{"formula": "monoclinic Co3SbTe3Se2", "sg": "P2_1, #4", "xc": "r²SCAN", "ρ_calc [g/cm3]": 7.66, "formation energy ΔEcp relative to the most competing phases [meV/atom]": 27}
{"formula": "orthorhombic Sc4Ge3Se", "sg": "Cmcm, #63", "xc": "r²SCAN", "ρ_calc [g/cm3]": 5.10, "formation energy ΔEcp relative to the most competing phases [meV/atom]": 22, "cohesive energy [eV atom⁻¹]": 4.92, "total density of states (TDOS) at EF [per eV per atom]": 0.47}
{"formula": "monoclinic VO(AsO4)", "sg": "Cc, #9", "xc": "r²SCAN", "ρ_calc [g/cm3]": 3.91, "formation energy ΔEcp relative to the most competing phases [meV/atom]": -21, "cohesive energy [eV atom⁻¹]": 4.97}
{"formula": "rhombohedral Ag6Mo2O9", "sg": "R-3m, #166", "xc": "r²SCAN", "ρ_calc [g/cm3]": 6.35, "formation energy ΔEcp relative to the most competing phases [meV/atom]": 51, "cohesive energy [eV atom⁻¹]": 4.24}